First-principles data

Zr in the Σ5 (001) twist grain boundary of FCC Cu, area per solute atom of 0.64 nm² by PBEsol (remark: only its sign in r2SCAN was checked against measurements) -> change in Griffith work of interfacial separation per solute atom (Rice-Wang, negative if embrittling), solute at the energetically preferred site on either fracture surface 0.47 eV
interstitial H at the coincidence interface of RuAl(110) with Ti-terminated TiN(111), one solute atom per 1.64 nm², matched at 13:21 surface cells, rotated by 11.3°, TiN strained by 1.7% and -1.2% by RPBE (remark: the same calculation in r2SCAN missed its lab check; an idealized interface, with no sites tried inside the TiN; the conductor would break within itself first) -> Rice-Wang strengthening energy per solute atom (positive = strengthening, negative = embrittling), solute remaining on the TiN surface -1.03 eV
interstitial H at the coincidence interface of B20 CoSi(001) with Ti-terminated TiN(111), one solute per 1.15 nm² of interface, lattice-matched at 6:15 surface cells with a 0° twist, mismatch strain of 1.5% and -2.4% taken up by TiN by r2SCAN (remark: this method missed its lab check; an idealized interface, with no sites tried inside the TiN; the host has moments that may be an artifact; the interface was relaxed in a higher electronic state; the conductor would break within itself first) -> Rice-Wang strengthening energy per solute atom (positive = strengthening, negative = embrittling), solute remaining on the CoSi surface -0.22 eV, change in interfacial work of separation ΔW_sep per area, solute on the CoSi side after fracture -0.03 J/m2
Sn segregant at the N-terminated Cu(111)/TiN(111) coincidence interface, one solute per 0.66 nm² of interface, lattice-matched at 4:3 surface cells with a 30° twist, mismatch strain of -2.4% and -2.4% taken up by TiN by PBEsol (remark: the same calculation in r2SCAN missed its lab check; an idealized interface, with no sites tried inside the TiN) -> Rice-Wang strengthening energy per solute atom (positive = strengthening, negative = embrittling), solute remaining on the TiN surface -2.64 eV
Ta-doped Σ3(110) twist grain boundary in bcc molybdenum, area per solute atom of 0.84 nm² by RPBE (remark: only its sign in r2SCAN was checked against measurements) -> change in Griffith work of interfacial separation per solute atom (Rice-Wang, negative if embrittling), solute at the energetically preferred site on either fracture surface -0.04 eV
Cl at the coincidence interface of Ir(111) with β-Si3N4(0001), one solute atom per 1.60 nm², matched at 25:3 surface cells, rotated by 30°, Si3N4 strained by 3.2% and 3.2% by RPBE (remark: the same calculation in r2SCAN missed its lab check; an idealized interface, with no sites tried inside the Si3N4; includes a transfer of charge that parted faces wouldn't have) -> Rice-Wang strengthening energy per solute atom (positive = strengthening, negative = embrittling), solute remaining on the Si3N4 surface -2.61 eV
nickel at the coincidence-lattice interface of copper (111) with the (0001) face of β-phase Si3N4, one solute per 0.50 nm² of interface, lattice-matched at 9:1 surface cells with a 0° twist, mismatch strain of -0.3% and -0.3% taken up by Si3N4 by RPBE (remark: the same calculation in r2SCAN missed its lab check; an idealized interface, with no sites tried inside the Si3N4; the conductor would break within itself first; the fracture surfaces are metastable; includes a transfer of charge that parted faces wouldn't have) -> Rice-Wang strengthening energy per solute atom (positive = strengthening, negative = embrittling), solute remaining on the Si3N4 surface 0.87 eV
B occupying Si sites at the coincidence-lattice interface of tetragonal MoSi2(110) against Ta-terminated TaN(0001) (WC structure), one solute per 0.71 nm² of interface, lattice-matched at 4:9 surface cells with a 0.1° twist, mismatch strain of 2.8% and 2.5% taken up by TaN by r2SCAN (remark: this method missed its lab check; an idealized interface, with no sites tried inside the TaN; the host has moments that may be an artifact; the conductor would break within itself first) -> Rice-Wang strengthening energy per solute atom (positive = strengthening, negative = embrittling), solute remaining on the MoSi2 surface 0.78 eV, change in interfacial work of separation ΔW_sep per area, solute on the MoSi2 side after fracture 0.18 J/m2
Si segregant at the N-terminated Rh(111)/TiN(111) coincidence interface, one solute per 1.00 nm² of interface, lattice-matched at 16:13 surface cells with a 13.9° twist, mismatch strain of -0.4% and -0.4% taken up by TiN by RPBE (remark: the same calculation in r2SCAN missed its lab check; an idealized interface, with no sites tried inside the TiN) -> Rice-Wang strengthening energy per solute atom (positive = strengthening, negative = embrittling), solute remaining on the TiN surface 0.06 eV
Al (fcc) sigma-7 (321)[-111] symmetric tilt grain boundary with Bi solute, area per solute atom of 1.19 nm² by PBEsol (remark: only its sign in r2SCAN was checked against measurements) -> change in Griffith work of interfacial separation per solute atom (Rice-Wang, negative if embrittling), solute at the energetically preferred site on either fracture surface -0.94 eV
Si at the coincidence interface of Ir(111) with Si-terminated 3C-SiC(111), one solute per 0.77 nm² of interface, lattice-matched at 4:3 surface cells with a 30° twist, mismatch strain of 1.9% and 1.9% taken up by SiC by PBEsol (remark: the same calculation in r2SCAN missed its lab check; an idealized interface, with no sites tried inside the SiC; the conductor would break within itself first; includes a transfer of charge that parted faces wouldn't have) -> Rice-Wang strengthening energy per solute atom (positive = strengthening, negative = embrittling), solute remaining on the SiC surface -0.29 eV
Ti at the coincidence interface of Ru(0001) with bcc Ta(110), one solute atom per 0.76 nm², matched at 6:5 surface cells, rotated by 19.5°, Ta strained by 0.2% and -1.8% by r2SCAN (remark: this method missed its lab check; an idealized interface, with no sites tried inside the Ta; the conductor would break within itself first) -> ΔW_sep per solute atom (Rice-Wang), solute on the Ta fracture surface, negative for embrittlement 1.69 eV, segregation-induced change in ideal work of fracture per unit area, solute ending up on the Ta fracture surface 0.36 J/m2